## amorphous indium-gallium oxide (1:1 In:Ga), O atom (bonded to 2 In and 2 Ga; 2.59 Å from the defect) at an O vacancy (charge +2; the missing O was bonded to 1 In and 2 Ga; nearest metals Ga at 2.2 Å, Ga at 2.3 Å, In at 2.5 Å, Ga at 2.8 Å and Ga at 3.6 Å)
HSE06 on r2SCAN geometries results
remark: such values missed their lab check; a learned potential made the glass
C_Q(¹⁷O): -2.99 MHz